r2SCAN with semicore states predicts that an O atom (bonded to 1 In, 1 Ga and 1 Zn at 1.90 to 2.09 Å) in amorphous oxide with a metal composition of In:Ga:Zn = 2:3:1 (pristine structure from quench run 6) (remark: such values missed their lab check; a learned potential made the glass) has a quadrupole coupling C_Q of ¹⁷O of 3.73 MHz. RPBE//r2SCAN+rVV10 gives the reaction H(surface) + 1/2 Cl2(g) → Cl(surface) + 1/2 H2(g) on H-covered 4H-SiC(0001) face (H:Si = 1:1 in the top layer) after 12.2 H per nm² are replaced by Cl (0.98 nm² slab cell) (remark: r2SCAN+rVV10 missed its lab check on metals; a rebuilt layer, which a real surface needn't reach; on the hexagonally stacked one of this polytype's two terraces) a mean reaction energy (from zero up to this coverage) of -0.91 eV. ωB97M-V/SMD//B3LYP-D4 gives the second transition state in the aqueous cleavage of the Si-N bond of Si(NH2)3-N(SiH3)2 (a cluster model of silicon nitride) by H2O2 (keeping its O-O bond) (3 further explicit waters, etchant at 1 mol/L, associative path; at this point: H transfer) a Si-N Wiberg bond order (bond to the leaving group) of 0.65, an intrinsic atomic orbital charge on the central Si of 1.70 e and an intrinsic atomic orbital charge on the leaving N of -1.34 e. DD-PBE0 on HSE06 geometries gives the Hf–Nb complex (Hf_Zr–Nb_Zr) in m-zirconia (charge -1, spin 1, about C1 symmetry, nucleus: Zr with 7 O at 2.07 to 2.26 Å, 3.43 Å from the atom with the most spin) (remark: hardly checked against measurements for such a metal; the isotropic part lacks core polarization) an axial ⁹¹Zr hyperfine coupling b (A∥ = a + 2b) of 0.21 MHz.